DFT results

r2SCAN + T-matrix and Boltzmann transport run on wurtzite GaN (space group #186), As-for-Ga substitution, charge +2, no free-carrier scattering, 1e20 defects/cm³, averaged over directions (remark: this method missed its lab check on dopants that give free carriers; the defect's scattering is probably a little low) finished: lattice thermal conductivity at 200 K = 291 W/(m K), lattice thermal conductivity at 400 K = 130 W/(m K), lattice thermal conductivity at 600 K = 85.8 W/(m K)
PBEsol (partly with r2SCAN force constants) + T-matrix and Boltzmann transport run on ZB InP, Cu-for-In substitution, charge -2, no free-carrier scattering, 1e20 defects/cm³ (remark: the same calculation in r2SCAN missed its lab check on dopants that give free carriers; the defect's scattering is probably a little low; the change in the bonds probably reaches beyond the atoms calculated) finished: lattice thermal conductivity at 200 K = 46.5 W/(m K), lattice thermal conductivity at 400 K = 23.2 W/(m K), lattice thermal conductivity at 600 K = 14.6 W/(m K)
r2SCAN + T-matrix and Boltzmann transport run on BN (space group #216), C-for-B substitution, charge -1, C relaxed off the site, no free-carrier scattering, 1e20 defects/cm³ (remark: this method missed its lab check on dopants that give free carriers; the defect's scattering is probably a little low) finished: lattice thermal conductivity at 200 K = 918 W/(m K), lattice thermal conductivity at 400 K = 354 W/(m K), lattice thermal conductivity at 600 K = 276 W/(m K)
r2SCAN + T-matrix and Boltzmann transport run on rutile SnO2, C-for-Sn substitution, neutral, C relaxed off the site, like an interstitial beside a vacancy, 1e20 defects/cm³, averaged over directions (remark: this method missed its lab check) finished: lattice thermal conductivity at 200 K = 32.3 W/(m K), lattice thermal conductivity at 400 K = 19.3 W/(m K), lattice thermal conductivity at 600 K = 14.1 W/(m K)
HSE06 (partly with r2SCAN force constants) + T-matrix and Boltzmann transport run on 3C-SiC (space group #216), Mo-for-C substitution, charge +2, Mo relaxed off the site, no free-carrier scattering, 1e20 defects/cm³ (remark: the same calculation in r2SCAN missed its lab check on dopants that give free carriers; the defect's scattering is probably a little low; may not be converged in the phonon mesh; from a small supercell, whose images affect the defect strongly) finished: lattice thermal conductivity at 200 K = 203 W/(m K), lattice thermal conductivity at 400 K = 133 W/(m K), lattice thermal conductivity at 600 K = 102 W/(m K)
PBEsol (partly with r2SCAN force constants) + T-matrix and Boltzmann transport run on alpha-Al2O3 (space group #167), Mg in an interstitial position, charge +2, no free-carrier scattering, 1e20 defects/cm³, averaged over directions (remark: the same calculation in r2SCAN missed its lab check on dopants that give free carriers; the defect's scattering is probably a little low) finished: lattice thermal conductivity at 200 K = 52.0 W/(m K), lattice thermal conductivity at 400 K = 21.7 W/(m K), lattice thermal conductivity at 600 K = 14.5 W/(m K)
r2SCAN + T-matrix and Boltzmann transport run on diamond cubic Si, substitutional Cr, neutral, 2 unpaired electrons, 1e20 defects/cm³ (remark: this method missed its lab check; leaves out scattering by the defect's spin or reorientation) finished: lattice thermal conductivity at 200 K = 126 W/(m K), lattice thermal conductivity at 400 K = 65.6 W/(m K), lattice thermal conductivity at 600 K = 45.5 W/(m K)
PBEsol (partly with r2SCAN force constants) + T-matrix and Boltzmann transport run on beta-Si3N4, O-for-N substitution, 2c (on the threefold axis) N site, charge +1, no free-carrier scattering, 1e20 defects/cm³, averaged over directions (remark: the same calculation in r2SCAN missed its lab check on dopants that give free carriers; the defect's scattering is probably a little low; this method makes the pure crystal's conductivity far too high) finished: lattice thermal conductivity at 200 K = 261 W/(m K), lattice thermal conductivity at 400 K = 103 W/(m K), lattice thermal conductivity at 600 K = 62.7 W/(m K)
r2SCAN + T-matrix and Boltzmann transport run on wurtzite AlN (space group #186), Se-for-N substitution, charge +1, no free-carrier scattering, 1e20 defects/cm³, averaged over directions (remark: this method missed its lab check on dopants that give free carriers; the defect's scattering is probably a little low) finished: lattice thermal conductivity at 200 K = 188 W/(m K), lattice thermal conductivity at 400 K = 105 W/(m K), lattice thermal conductivity at 600 K = 75.9 W/(m K)
PBEsol (partly with r2SCAN force constants) + T-matrix and Boltzmann transport run on ZnInGaO4 (space group #160), As-for-In substitution, ordered model, neutral, 1e20 defects/cm³, averaged over directions (remark: the same calculation in r2SCAN missed its lab check; the real, disordered material conducts heat much less well) finished: lattice thermal conductivity at 200 K = 31.0 W/(m K), lattice thermal conductivity at 400 K = 14.0 W/(m K), lattice thermal conductivity at 600 K = 9.04 W/(m K)
HSE06 (partly with r2SCAN force constants) + T-matrix and Boltzmann transport run on zinc-blende GeSi (space group F-43m), Pb on Ge's site, ordered model, neutral, 1e20 defects/cm³ (remark: the same calculation in r2SCAN missed its lab check; the real, disordered material conducts heat much less well) finished: lattice thermal conductivity at 200 K = 59.6 W/(m K), lattice thermal conductivity at 400 K = 36.8 W/(m K), lattice thermal conductivity at 600 K = 28.2 W/(m K)
PBEsol (partly with r2SCAN force constants) + T-matrix and Boltzmann transport run on c-In2O3, Mg-for-In substitution, C2-symmetric In site, charge +1, no free-carrier scattering, 1e20 defects/cm³ (remark: the same calculation in r2SCAN missed its lab check on dopants that give free carriers; the defect's scattering is probably a little low) finished: lattice thermal conductivity at 200 K = 17.2 W/(m K), lattice thermal conductivity at 400 K = 8.24 W/(m K), lattice thermal conductivity at 600 K = 5.66 W/(m K)
HSE06 (partly with r2SCAN force constants) + T-matrix and Boltzmann transport run on zinc-blende GaAs, Al in an interstitial position, charge +1, no free-carrier scattering, 1e20 defects/cm³ (remark: the same calculation in r2SCAN missed its lab check on dopants that give free carriers; the defect's scattering is probably a little low) finished: lattice thermal conductivity at 200 K = 34.5 W/(m K), lattice thermal conductivity at 400 K = 19.7 W/(m K), lattice thermal conductivity at 600 K = 14.0 W/(m K)
r2SCAN + T-matrix and Boltzmann transport run on cubic BAs (space group #216), Se-for-As substitution, charge +1, no free-carrier scattering, 1e20 defects/cm³ (remark: this method missed its lab check on dopants that give free carriers) finished: lattice thermal conductivity at 200 K = 931 W/(m K), lattice thermal conductivity at 400 K = 541 W/(m K), lattice thermal conductivity at 600 K = 338 W/(m K)
r2SCAN + T-matrix and Boltzmann transport run on B3 AlAs, aluminum vacancies, charge -3, no free-carrier scattering, 1e20 defects/cm³ (remark: this method missed its lab check on dopants that give free carriers; the defect's scattering is probably a little low; the change in the bonds probably reaches beyond the atoms calculated; a lower structure may have been missed; this charge state may not be the stable one) finished: lattice thermal conductivity at 200 K = 40.1 W/(m K), lattice thermal conductivity at 400 K = 24.4 W/(m K), lattice thermal conductivity at 600 K = 18.2 W/(m K)
HSE06 (partly with r2SCAN force constants) + T-matrix and Boltzmann transport run on β-Ga2O3 (space group #12), F-for-O substitution, threefold (two octahedral Ga neighbors) O site, charge +1, no free-carrier scattering, 1e20 defects/cm³, averaged over directions (remark: the same calculation in r2SCAN missed its lab check on dopants that give free carriers; the defect's scattering is probably a little low) finished: lattice thermal conductivity at 200 K = 25.0 W/(m K), lattice thermal conductivity at 400 K = 11.2 W/(m K), lattice thermal conductivity at 600 K = 7.34 W/(m K)